| crystal | case | theory | remark | C_Q (e²qQ/h) of ¹⁷O [MHz] | quadrupolar asymmetry |
|---|---|---|---|---|---|
| reduced-density amorphous InGaZnO4 (ρ = 5.24 g cm⁻³) | O atom (bonded to 2 Ga and 2 Zn; 3.37 Å from the defect) at interstitial H (charge -1; as a hydroxyl; nearest metals Zn at 2.4 Å, Zn at 2.4 Å, Ga at 2.7 Å, In at 3.0 Å and Zn at 3.4 Å) | r²SCAN | such values missed their lab check; a learned potential made the glass; metals trap two of the electrons, and in HSE06 such forms are almost never as stable as charge +1; includes a lasting rearrangement of the glass | -2.96 | 0.11 |